{"compound": "PH3 adsorbed on bare Cu(111)", "system": "coverage 1.14 per nm², intact", "method": "vdW-DF2", "shortest adsorbate–surface P–Cu distance [Å]": 2.37}